Calculated properties

1. bare Si(001) slab with the (2×1) reconstruction, band of the Si-Cl stretch of Cl bonded to Si (one mode per cell) at the reacting site after the step SiH3Cl(g) → SiH2Cl* + H* (at the two atoms of one dimer (bare Si and bare Si)), computational cell 2.4 nm² in area: rev-vdW-DF2 (remark: the product may have lower forms) mean length of the stretching bonds 2.094 Å
2. AlBr2(ads) on Mo(110): RPBE//rev-vdW-DF2 (remark: the same calculation in rev-vdW-DF2 missed its lab check; some starts fell apart, so it may be short-lived) formation energy (against Al(s), HBr(g) and H2(g)) -3.09 eV
3. low-density amorphous structure of InGaZnO4 at 4.75 grams per cubic centimetre, 6 O atoms (those within 4 Å of the defect) at interstitial H (charge -1; as H on metal; nearest metals Ga at 1.5 Å, Ga at 3.2 Å and In at 4.0 Å): r2SCAN (remark: not checked against measurements; a learned potential made the glass; usually not the lowest form at this charge; without the cell's charged background, about 0.2 eV higher per unit of positive charge) mean initial-state O 1s binding-energy shift (relative to the same atoms without the defect) 0.15 eV
4. gas-phase abstraction SiH(N(CH3)2)3 + OH → Si(N(CH3)2)3 + H2O: transition-state theory with Eckart tunneling on PW6B95-D3(BJ)//ωB97X-D3(BJ) (remark: overstated, as the saddle lies below the reactants) log10 of the rate constant in cm³ molecule⁻¹ s⁻¹ (100 °C, high-pressure limit) -10.2, log10 of the rate constant in cm³ molecule⁻¹ s⁻¹ (200 °C, high-pressure limit) -10.7, log10 of the rate constant in cm³ molecule⁻¹ s⁻¹ (300 °C, high-pressure limit) -11.0, log10 of the rate constant in cm³ molecule⁻¹ s⁻¹ (400 °C, high-pressure limit) -11.2